monoclinic HfSn<sub>2</sub>S<sub>2</sub>TeSe<sub>3</sub> (Cm, no. 8)
functional: r²SCAN+D3(BJ)
remark: doubtful: it includes the strain energy of another functional's geometry
energy of mixing from HfSn2S2Se4 and HfSn2S2Te4 in the Cm structure: -4.056 meV/atom